CuZn<sub>3</sub>InS<sub>5</sub> in P1, no. 1 / hybrid DFT (HSE06) / formation energy -0.83 eV per atom